1. a 6-layer stack of MoS2 in AbA CaC AbA BcB CaC AbA stacking, sites lettered from the bottom, anions in capitals: r2SCAN+rVV10 lattice const. (fixed to the 1L value) 3.171 Å, electrostatic potential difference (vacuum above minus vacuum below) -168.8 mV, vertical electric polarisation P_2D (upwards taken as positive) -1.495 pC/m
2. bilayer of BiTeBr (Te-Bi-Br from the bottom) on BiTeBr (Br-Bi-Te from the bottom) sliding from AcB CbA to AcB AcB stacking, bottom-up stacking notation, uppercase anions: r2SCAN+rVV10 (remark: not checked against measurements) lattice const. (fixed to the 1L value) 4.276 Å, magnitude of the vacuum-level difference across a freestanding BiTeBr layer on this lattice 0.798 V, interlayer binding energy (in AcB AcB stacking) 15.10 meV/Å², sliding barrier (out of AcB AcB stacking) 26.65 meV per unit cell, sliding barrier per area (out of AcB AcB stacking) 1.683 meV/Å², sliding barrier (out of AcB CbA stacking) 15.15 meV per unit cell
3. one-layer AgBiP2S6 sheet adopting the CuInP2S6 structure, up-polarized, optimized from a polar initial structure: DFT (r2SCAN) (remark: not checked against measurements; it has no polar well) in-plane lattice parameter a 6.409 Å, thickness from atomic positions (z_max − z_min) 3.43 Å, out-of-plane electrostatic potential difference Δφ, vacuum above minus below 0.001 V
4. two WSSe layers sliding from AbA BcB to AbA CaC stacking, the top one S-W-Se and the bottom one Se-W-S from below, under +2% biaxial strain, stacking listed bottom to top, anions in uppercase: DFT-LDA (remark: not checked against measurements) lattice const. (fixed to the 1L value at this strain) 3.255 Å, shift in the vacuum electrostatic potential step, Δ(V_above − V_below) 206.0 mV, magnitude of ΔP_2D/2 on switching (out-of-plane dipole per unit area) 0.912 pC/m, activation energy for interlayer sliding 20.41 meV per unit cell, activation energy per unit area for layer sliding 2.225 meV/Å², maximum interlayer shear stress 607 MPa
5. antiparallel BL CdCl2 in the AbC AcB → AbC BaC sliding transition, bottom-up stacking notation, uppercase anions: rev-vdW-DF2 (remark: not checked against measurements) lattice const. (fixed to the 1L value) 3.832 Å, shift in the vacuum electrostatic potential step, Δ(V_above − V_below) 13.0 mV, magnitude of ΔP_2D/2 on switching (out-of-plane dipole per unit area) 0.057 pC/m, maximum interlayer shear stress 235 MPa, 2D elastic tensor component C11 of one layer 30.3 N/m, 2D elastic tensor component C12 of one layer 10.0 N/m
6. an α-In2Se3-type monolayer of AlGaSe2Te (Se-Al-Te-Ga-Se from the bottom), relaxed from a polar start, fourfold metal below and sixfold above: DFT (PBEsol) (remark: not checked against measurements; the polar form is unstable; another form is lower than the polar one) in-plane lattice parameter a 3.815 Å
7. a bilayer of MoSSe (Se-Mo-S from the bottom) on MoSSe (S-Mo-Se from the bottom) sliding from AbA BcB to AbA CaC stacking, at -2% biaxial strain, sites lettered from the bottom, anions in capitals: rev-vdW-DF2 (remark: not checked against measurements) lattice const. (fixed to the 1L value at this strain) 3.163 Å, shift in the vacuum electrostatic potential step, Δ(V_above − V_below) 63.1 mV, magnitude of ΔP_2D/2 on switching (out-of-plane dipole per unit area) 0.279 pC/m, 2D elastic tensor component C11 of one layer 146.8 N/m, 2D elastic tensor component C12 of one layer 31.5 N/m
8. 6-layer WSe2 with the layer registry AbA/BcB/CaC/BcB/CaC/AbA, bottom-up stacking notation, uppercase anions: optB86b-vdW (remark: not checked against measurements) lattice const. (fixed to the 1L value) 3.297 Å, electrostatic potential difference (vacuum above minus vacuum below) -152.3 mV, vertical electric polarisation P_2D (upwards taken as positive) -1.348 pC/m
9. ZrS2-supported PtSSe layer (Se-Pt-S bottom to top) under the AbC AbC → AbC BcA sliding transition, anion positions in capital letters, lowest plane first, strained to remove the lattice mismatch: r2SCAN+rVV10 (remark: not checked against measurements) in-plane lattice parameter a 3.640 Å, ZrS2 layer strain (biaxial) -1.01 %, biaxial strain in the PtSSe layer (Se-Pt-S from the bottom) 0.92 %, magnitude of the vacuum-level difference across a freestanding PtSSe layer on this lattice 0.736 V, shift in the vacuum electrostatic potential step, Δ(V_above − V_below) 25.9 mV, magnitude of ΔP_2D/2 on switching (out-of-plane dipole per unit area) 0.115 pC/m
10. 4-layer stack of WSi2N4 in AbBcBbA BcCaCcB CaAbAaC BcCaCcB stacking, bottom-up stacking notation, uppercase anions: r2SCAN+rVV10 lattice const. (fixed to the 1L value) 2.895 Å
11. α-In2Se3-type AlInTe3 QL, atomic order Te-Al-Te-In-Te (bottom first), relaxed from a polar start, tetrahedral metal below and octahedral metal above: DFT-LDA (remark: not checked against measurements; another form is lower than the polar one) in-plane lattice parameter a 4.174 Å, thickness from atomic positions (z_max − z_min) 7.02 Å, out-of-plane offset of the central anion from the metals' mean height, positive upward 0.358 Å, vertical electric polarisation P_2D (upwards taken as positive) -9.07 pC/m, out-of-plane electrostatic potential difference Δφ, vacuum above minus below -1.025 V
12. bilayer of GaSe-type GaInS2 (S-In-Ga-S from the bottom) on SnSe2 sliding from AbC AccA to AbC BaaB stacking, anion positions in capital letters, lowest plane first, strained to remove the lattice mismatch: r2SCAN+rVV10 (remark: not checked against measurements) in-plane lattice parameter a 3.759 Å, SnSe2 layer strain (biaxial) -1.48 %, biaxial strain of the GaSe-type GaInS2 (S-In-Ga-S from the bottom) layer 1.34 %, magnitude of the electrostatic potential step across a lone GaSe-type GaInS2 layer on this lattice 0.342 V, shift in the vacuum electrostatic potential step, Δ(V_above − V_below) -19.5 mV, magnitude of ΔP_2D/2 on switching (out-of-plane dipole per unit area) 0.086 pC/m
13. a 4-layer stack of GaSe in AbbA CaaC AccA CaaC stacking, sites lettered from the bottom, anions in capitals: rev-vdW-DF2 (remark: not checked against measurements) lattice const. (fixed to the 1L value) 3.783 Å, electrostatic potential difference (vacuum above minus vacuum below) 24.6 mV, vertical electric polarisation P_2D (upwards taken as positive) 0.218 pC/m
14. α-In2Se3-structured In2S3 bilayer, back to back with the fourfold sides outermost, AbBcA BaCcB → AbBcA CbAaC sliding, under -2% biaxial strain, stacking listed bottom to top, anions in uppercase: r2SCAN+rVV10 (remark: not checked against measurements; a layer's own planes slip at some shifts, so it may keep its form only by symmetry) lattice const. (fixed to the 1L value at this strain) 3.790 Å, shift in the vacuum electrostatic potential step, Δ(V_above − V_below) -1.6 mV, magnitude of ΔP_2D/2 on switching (out-of-plane dipole per unit area) 0.007 pC/m, interlayer adhesion energy 16.24 meV/Å², maximum interlayer shear stress 336 MPa
15. SnSe2-supported ZrSSe layer (S-Zr-Se bottom to top) under the AbC AbC → AbC BcA sliding transition, anion positions in capital letters, lowest plane first, strained to remove the lattice mismatch: rev-vdW-DF2 (remark: not checked against measurements) in-plane lattice parameter a 3.772 Å, shift in the vacuum electrostatic potential step, Δ(V_above − V_below) 21.0 mV, magnitude of ΔP_2D/2 on switching (out-of-plane dipole per unit area) 0.093 pC/m
16. antiparallel CdI2-type PbBr2 bilayer along the AbC AcB → AbC BaC sliding path, bottom-up stacking notation, uppercase anions: optB86b-vdW (remark: not checked against measurements) lattice const. (fixed to the 1L value) 4.352 Å, shift in the vacuum electrostatic potential step, Δ(V_above − V_below) 45.7 mV, magnitude of ΔP_2D/2 on switching (out-of-plane dipole per unit area) 0.202 pC/m, 2D elastic tensor component C11 of one layer 15.6 N/m, 2D elastic tensor component C12 of one layer 4.3 N/m
17. PtSSe over PtS2 (Se, Pt and S planes from the bottom up) under AbC AcB-to-AbC BaC sliding, anion positions in capital letters, lowest plane first, strained to remove the lattice mismatch: r2SCAN+rVV10 (remark: not checked against measurements) in-plane lattice parameter a 3.565 Å, PtS2 layer strain (biaxial) 1.06 %, biaxial strain in the PtSSe layer (Se-Pt-S from the bottom) -1.16 %, magnitude of the vacuum-level difference across a freestanding PtSSe layer on this lattice 0.736 V, shift in the vacuum electrostatic potential step, Δ(V_above − V_below) -176.0 mV, magnitude of ΔP_2D/2 on switching (out-of-plane dipole per unit area) 0.779 pC/m
18. bilayer of H-WSeTe (Se-W-Te from the bottom) on H-WSeTe (Te-W-Se from the bottom) sliding from AbA BaB to AbA CbC stacking, bottom-up stacking notation, uppercase anions: r2SCAN+rVV10 (remark: not checked against measurements) lattice const. (fixed to the 1L value) 3.419 Å, magnitude of the electrostatic potential step across a lone H-WSeTe layer on this lattice 0.748 V, interlayer Eb (AbA BaB) 21.79 meV/Å², sliding energy barrier from AbA BaB stacking 22.76 meV per unit cell, energy barrier per unit area for sliding out of AbA BaB stacking 2.248 meV/Å², sliding energy barrier from AbA CbC stacking 8.14 meV per unit cell
19. a bilayer of GaSe-type Ga2SeTe (Te-Ga-Ga-Se from the bottom) on GaSe-type Ga2SeTe (Se-Ga-Ga-Te from the bottom) sliding from AbbA BccB to AbbA CaaC stacking, sites lettered from the bottom, anions in capitals: optB86b-vdW (remark: not checked against measurements) lattice const. (fixed to the 1L value) 3.935 Å, shift in the vacuum electrostatic potential step, Δ(V_above − V_below) 73.1 mV, magnitude of ΔP_2D/2 on switching (out-of-plane dipole per unit area) 0.323 pC/m, 2D elastic tensor component C11 of one layer 65.1 N/m, 2D elastic tensor component C12 of one layer 14.3 N/m
20. AbBcBbA BcCaCcB → AbBcBbA CaAbAaC interlayer slide in parallel bilayer MoSi2N4, vertical pressure Pz = 4 GPa, site labels in bottom-up order, uppercase anions: r2SCAN+rVV10 (remark: not checked against measurements) lattice const. (fixed to the 1L value) 2.891 Å, shift in the vacuum electrostatic potential step, Δ(V_above − V_below) -478.6 mV, magnitude of ΔP_2D/2 on switching (out-of-plane dipole per unit area) 2.119 pC/m, activation energy for interlayer sliding 25.76 meV per unit cell, activation energy per unit area for layer sliding 3.559 meV/Å², maximum interlayer shear stress 1062 MPa
21. ZrSSe over PtSe2 (Se, Zr and S planes from the bottom up) under AbC AcB-to-AbC BaC sliding, anion positions in capital letters, lowest plane first, strained to remove the lattice mismatch: rev-vdW-DF2 (remark: not checked against measurements) in-plane lattice parameter a 3.713 Å, shift in the vacuum electrostatic potential step, Δ(V_above − V_below) -162.7 mV, magnitude of ΔP_2D/2 on switching (out-of-plane dipole per unit area) 0.720 pC/m
22. bilayer of GaSe-type GaInS2 (S-Ga-In-S from the bottom) on SnS2 sliding from AbC AccA to AbC BaaB stacking, anion positions in capital letters, lowest plane first, strained to remove the lattice mismatch: DFT-LDA (remark: not checked against measurements) in-plane lattice parameter a 3.640 Å, shift in the vacuum electrostatic potential step, Δ(V_above − V_below) -87.4 mV, magnitude of ΔP_2D/2 on switching (out-of-plane dipole per unit area) 0.387 pC/m, energy barrier to sliding out of AbC AccA stacking 19.51 meV per unit cell, area-normalised sliding barrier out of AbC AccA stacking 1.700 meV/Å², interlayer sliding barrier for sliding away from AbC BaaB stacking 14.86 meV per unit cell